{"compound": "P-3m1 Ge2Sb2Te5(0001) on C2/c GdNbO4(010)", "method": "r2SCAN+rVV10 with HSE06 band edges", "remark": "4f levels left out", "valence offset (film less substrate) [eV]": 3.28, "conduction offset (film less substrate) [eV]": -1.58}
{"compound": "P-3m1 Ge2Sb2Te5(0001)/P2_1/m HfS3(001) interface", "method": "r2SCAN+rVV10", "work of separation [J/m²]": 0.314, "shortest distance across [Å]": 3.73, "interface dipole [eV]": -0.339}
{"compound": "Im-3m Ta(110)/Pnma YF3(111) interface", "method": "r2SCAN+rVV10", "shortest distance across [Å]": 2.10, "interface dipole [eV]": 1.56}
{"compound": "tetragonal Cd2TeSe", "space_group": "No. 115", "method": "r2SCAN+rVV10, without spin-orbit coupling, at 300 K", "density-of-states mass of the electrons [mₑ]": 0.09, "density-of-states mass of the holes [mₑ]": 1.35}
{"compound": "P42/mnm TiO2(101) on Pnma Ca2GeO4(100)", "method": "r2SCAN+rVV10", "work of separation [J/m²]": 0.833, "shortest distance across [Å]": 1.94, "interface dipole [eV]": 2.90}
{"compound": "In0.5Ga0.5P/In0.125Al0.5Ga0.375As0.625P0.375 heterojunction on GaAs(001)", "method": "HSE06+SOC", "electron barrier from the first layer into the second [eV]": 0.0740, "hole barrier from the first layer into the second [eV]": -0.0578, "computed first layer's gap [eV]": 1.94, "computed second layer's gap [eV]": 1.96}
{"compound": "P4/mmm BaNb7O9(001)/Fm-3m Cu(111) interface, lattice match 4", "method": "r2SCAN+rVV10", "work of separation [J/m²]": 1.39, "shortest distance across [Å]": 2.54, "contact potential [eV]": -2.17}
{"compound": "Cmcm La3TaO7(110)/P-3m1 AgScSe2(10-10) heterointerface, lattice match 2", "method": "r2SCAN+rVV10 with HSE06 band edges", "valence offset (film less substrate) [eV]": -1.40, "conduction offset (film less substrate) [eV]": 2.18}
{"compound": "Au(001) on monoclinic tungsten trioxide-type WO3(010)", "method": "r2SCAN+rVV10 with HSE06 band edges", "electron barrier [eV]": 0.241}
{"compound": "P6/mmm ThIr5(0001)/R-3m Bi(0001) interface", "method": "r2SCAN+rVV10", "work of separation [J/m²]": 2.57, "shortest distance across [Å]": 2.68, "contact potential [eV]": 1.40}
{"compound": "Fd-3m Ge(100)/F-43m ErNiSb(100) interface", "method": "r2SCAN+rVV10", "work of separation [J/m²]": 1.83, "shortest distance across [Å]": 2.22, "interface dipole [eV]": 0.734}
{"compound": "Fm-3m KBr(100)/I4/mmm Ba2ZrO4(001) heterointerface", "method": "r2SCAN+rVV10 with HSE06 band edges", "valence offset (film less substrate) [eV]": -1.38, "conduction offset (film less substrate) [eV]": -0.475}
{"compound": "Im-3m Li(100)/Fm-3m ScSb(100) interface", "method": "r2SCAN+rVV10", "work of separation [J/m²]": 1.28, "shortest distance across [Å]": 2.75, "contact potential [eV]": -1.24}
{"compound": "RuO2 deposited on GaAs(100)", "method": "r2SCAN meta-GGA", "interface energy [J/m²]": -1.68}
{"compound": "I4/mmm In(101)/P-4m2 InGaAs2(112) [zincblende (110)] interface", "method": "r2SCAN+rVV10", "remark": "this method failed a lab check: work of separation", "work of separation [J/m²]": 0.721}
{"compound": "P4_2/mnm RuO2(100)/R3m MoS2(0001) interface", "method": "r2SCAN+rVV10", "shortest distance across [Å]": 2.85, "interface dipole [eV]": 0.297}